First-principles data

compound	case	theory	remark	U_eff (q = -2) [eV]
an In vacancy near the interface of pseudomorphic In0.5Ga0.5As on InP(001)	5.1 Å into the In0.5Ga0.5As from interface 1, at a site bonded to 4 As	HSE06	one site in one model; this method missed its lab check	0.24